Compound, Space group, Case, Theory, Remark, Result
the reaction CH3C(C)CH* → CH2C(C)CH* + H* on Ru(10-15), -, -, r2SCAN+rVV10//rev-vdW-DF2, not checked against measurements, "reaction energy relative to isolated adsorbed species, without coadsorbate interactions 0.20 eV"
ZrSi2, Cmcm, "jump of one host Zr atom into a neighboring Zr vacancy, 3.69 Å jump with fractional vector -1, 0, 0", RPBE, not checked against measurements, migration barrier 4.92 eV